{"compound": "KHF₂", "space_group": "R-3m", "method": "DFT-LDA", "shear modulus (Hill average) [GPa]": 4.13, "Young's modulus (Hill average) [GPa]": 11.90, "Poisson's ratio (Hill average)": 0.442, "longitudinal speed of sound in a polycrystal [km/s]": 4.360, "transverse speed of sound in a polycrystal [km/s]": 1.408}
{"compound": "ScLiIn₂ intermetallic", "space_group": "P4/mmm", "method": "MACE-MPA-0 (machine-learned potential)", "remark": "doubtful: it relaxed to a cell whose proportions differ from the given one's by over 8%", "shear modulus (Hill average) [GPa]": 24.48, "Young's modulus (Hill average) [GPa]": 62.47, "elastic constant C11 [GPa]": 91.77, "elastic constant C12 [GPa]": 0.51, "elastic constant C13 [GPa]": 44.24, "elastic constant C33 [GPa]": 62.19}
{"compound": "CaPt₂GaPb intermetallic", "space_group": "P4/nmm", "method": "MACE-MPA-0 (machine-learned potential)", "shear modulus (Hill average) [GPa]": 6.75, "Young's modulus (Hill average) [GPa]": 19.61, "elastic constant C11 [GPa]": 75.43, "elastic constant C12 [GPa]": 58.75, "elastic constant C13 [GPa]": 76.31, "elastic constant C33 [GPa]": 106.1}
{"compound": "CoCu₇ intermetallic", "space_group": "P-6m2", "method": "EAM (force field)", "shear modulus (Hill average) [GPa]": 48.87, "Young's modulus (Hill average) [GPa]": 131.2, "elastic constant C11 [GPa]": 221.4, "elastic constant C12 [GPa]": 121.9, "elastic constant C13 [GPa]": 76.39, "elastic constant C33 [GPa]": 260.2}
{"compound": "Be₂Sn₂P₃Bi", "space_group": "C2", "method": "vdW-DF2", "shear modulus (Hill average) [GPa]": 37.09, "Young's modulus (Hill average) [GPa]": 90.29, "Poisson's ratio (Hill average)": 0.217, "longitudinal speed of sound in a polycrystal [km/s]": 4.626, "transverse speed of sound in a polycrystal [km/s]": 2.781, "elastic Debye temperature [K]": 316.9}
{"compound": "Y2SnTe4", "space_group": "P-1", "system": "P-1 order", "method": "PET-OMAD-S (machine-learned potential)", "shear modulus (Hill average) [GPa]": 16.65, "Young's modulus (Hill average) [GPa]": 42.68, "highest zone-centre vibration of the computed cell [cm⁻¹]": 175.1, "energy relative to the C2/m order [meV/atom]": -1.747, "Poisson's ratio (Hill average)": 0.282, "longitudinal speed of sound in a polycrystal [km/s]": 3.087}
{"compound": "HgCd3S3Te", "space_group": "R3m", "method": "SOGGA", "shear modulus (Hill average) [GPa]": 14.59, "Young's modulus (Hill average) [GPa]": 40.25, "elastic constant C11 [GPa]": 80.42, "elastic constant C12 [GPa]": 45.46, "elastic constant C13 [GPa]": 40.75, "elastic constant C33 [GPa]": 86.90}
{"compound": "cesium lead zinc sulfide Cs₂PbZn₂S₄", "space_group": "C2/m", "method": "PET-OMat-S (machine-learned potential)", "shear modulus (Hill average) [GPa]": 14.98, "Young's modulus (Hill average) [GPa]": 37.78, "Poisson's ratio (Hill average)": 0.261, "longitudinal speed of sound in a polycrystal [km/s]": 3.137, "transverse speed of sound in a polycrystal [km/s]": 1.784, "elastic Debye temperature [K]": 192.8}
{"compound": "Pb3GeTeSSe2", "space_group": "C2/m", "method": "MACE-MPA-0 (machine-learned potential)", "shear modulus (Hill average) [GPa]": 20.70, "Young's modulus (Hill average) [GPa]": 53.67, "Poisson's ratio (Hill average)": 0.296, "longitudinal speed of sound in a polycrystal [km/s]": 3.128, "transverse speed of sound in a polycrystal [km/s]": 1.683, "elastic Debye temperature [K]": 182.7}
{"compound": "magnesium zinc sulfide Mg₂Zn₅S₇", "space_group": "R3m", "method": "DFT (PBEsol)", "shear modulus (Hill average) [GPa]": 27.21, "Young's modulus (Hill average) [GPa]": 72.44, "elastic constant C11 [GPa]": 111.8, "elastic constant C12 [GPa]": 54.92, "elastic constant C13 [GPa]": 44.22}
{"compound": "LaNiGeN", "space_group": "P4/nmm", "method": "PET-OMat-S (machine-learned potential)", "shear modulus (Hill average) [GPa]": 54.79, "Young's modulus (Hill average) [GPa]": 143.2, "elastic constant C11 [GPa]": 167.4, "elastic constant C12 [GPa]": 83.37, "elastic constant C13 [GPa]": 99.04, "elastic constant C33 [GPa]": 233.1}
{"compound": "Nb₂GaSn₃ intermetallic", "space_group": "Fdd2", "method": "PET-MAD-S 1.6 (machine-learned potential)", "shear modulus (Hill average) [GPa]": 36.94, "Young's modulus (Hill average) [GPa]": 97.24, "Poisson's ratio (Hill average)": 0.316, "longitudinal speed of sound in a polycrystal [km/s]": 4.207, "transverse speed of sound in a polycrystal [km/s]": 2.181, "elastic Debye temperature [K]": 260.2}
{"compound": "TaCoCu4", "space_group": "F-43m", "method": "MACE-MPA-0 (machine-learned potential)", "shear modulus (Hill average) [GPa]": 79.45, "Young's modulus (Hill average) [GPa]": 209.7, "elastic constant C11 [GPa]": 309.9, "elastic constant C12 [GPa]": 136.1, "elastic constant C44 [GPa]": 74.85, "Poisson's ratio (Hill average)": 0.320}
{"compound": "Ti₂CrIr₂NiGa₂", "space_group": "P-4m2", "method": "DFT (PBEsol)", "shear modulus (Hill average) [GPa]": 73.59, "Young's modulus (Hill average) [GPa]": 198.0, "elastic constant C11 [GPa]": 346.7, "elastic constant C12 [GPa]": 100.9, "elastic constant C13 [GPa]": 192.3, "elastic constant C33 [GPa]": 259.5}
{"compound": "B4PAsSb2", "space_group": "Amm2", "system": "at 1 GPa", "method": "DFT (r2SCAN)", "shear modulus (Hill average) [GPa]": 114.8, "Young's modulus (Hill average) [GPa]": 265.6, "Poisson's ratio (Hill average)": 0.157, "longitudinal speed of sound in a polycrystal [km/s]": 7.240, "transverse speed of sound in a polycrystal [km/s]": 4.618}
{"compound": "Hg4SSeTe2", "space_group": "C2/m", "method": "PET-OMat-S (machine-learned potential)", "shear modulus (Hill average) [GPa]": 14.78, "Young's modulus (Hill average) [GPa]": 40.04, "Poisson's ratio (Hill average)": 0.354, "longitudinal speed of sound in a polycrystal [km/s]": 2.659, "transverse speed of sound in a polycrystal [km/s]": 1.262, "elastic Debye temperature [K]": 142.4}
{"compound": "W₅SiN₆", "space_group": "P3m1", "method": "MACE-MPA-0 (machine-learned potential)", "shear modulus (Hill average) [GPa]": 92.59, "Young's modulus (Hill average) [GPa]": 246.0, "elastic constant C11 [GPa]": 436.7, "elastic constant C12 [GPa]": 242.7, "elastic constant C13 [GPa]": 132.4, "elastic constant C33 [GPa]": 324.8}
{"compound": "WPd₆Ga intermetallic", "space_group": "P4/mmm", "method": "MACE-MPA-0 (machine-learned potential)", "shear modulus (Hill average) [GPa]": 78.83, "Young's modulus (Hill average) [GPa]": 206.5, "elastic constant C11 [GPa]": 266.5, "elastic constant C12 [GPa]": 143.1, "elastic constant C13 [GPa]": 141.9, "elastic constant C33 [GPa]": 243.0}
{"compound": "ordered RbGeP₀.₅As₀.₅", "space_group": "P3m1", "method": "DFT (r2SCAN)", "shear modulus (Hill average) [GPa]": 23.82, "Young's modulus (Hill average) [GPa]": 58.72, "elastic constant C11 [GPa]": 71.96, "elastic constant C12 [GPa]": 23.39, "elastic constant C13 [GPa]": 18.61}
{"compound": "V2WMn2", "space_group": "R-3m", "method": "PET-OMat-S (machine-learned potential)", "shear modulus (Hill average) [GPa]": 91.82, "Young's modulus (Hill average) [GPa]": 238.5, "elastic constant C11 [GPa]": 316.2, "elastic constant C12 [GPa]": 131.4, "elastic constant C13 [GPa]": 142.3, "elastic constant C33 [GPa]": 311.9}
{"compound": "Zn3Hg2S4Te", "space_group": "Imm2", "method": "Stillinger-Weber (force field)", "shear modulus (Hill average) [GPa]": 21.70, "Young's modulus (Hill average) [GPa]": 59.61, "Poisson's ratio (Hill average)": 0.374, "longitudinal speed of sound in a polycrystal [km/s]": 4.217, "transverse speed of sound in a polycrystal [km/s]": 1.894, "elastic Debye temperature [K]": 222.3}
{"compound": "ytterbium ruthenium selenide YbRuSe₃", "space_group": "Pnma", "method": "DFT (PBEsol)", "shear modulus (Hill average) [GPa]": 30.79, "Young's modulus (Hill average) [GPa]": 82.25, "Poisson's ratio (Hill average)": 0.336, "longitudinal speed of sound in a polycrystal [km/s]": 3.805, "transverse speed of sound in a polycrystal [km/s]": 1.893, "elastic Debye temperature [K]": 233.9}
{"compound": "lead cadmium sulfide Pb₂CdS₃", "space_group": "I4/mmm", "method": "SevenNet-0 (machine-learned potential)", "shear modulus (Hill average) [GPa]": 18.23, "Young's modulus (Hill average) [GPa]": 47.60, "elastic constant C11 [GPa]": 72.07, "elastic constant C12 [GPa]": 38.10, "elastic constant C13 [GPa]": 15.64, "elastic constant C33 [GPa]": 85.36}
{"compound": "Ag₂MgZrSeS₃", "space_group": "Pm", "method": "PET-MAD-S 1.6 (machine-learned potential)", "shear modulus (Hill average) [GPa]": 17.04, "Young's modulus (Hill average) [GPa]": 46.70, "Poisson's ratio (Hill average)": 0.371, "longitudinal speed of sound in a polycrystal [km/s]": 4.120, "transverse speed of sound in a polycrystal [km/s]": 1.868, "elastic Debye temperature [K]": 225.4}